DFT results

Task: estimate the DFT-PBEsol result for Co₄MgO₈ in R3m.
Answer: largest spin moment on one atom 2.683 μB

Q: What does PBE+U give for Cr₄Ru₂O₁₁ in C2/m?
A: The volume is 11.0 Å³/atom.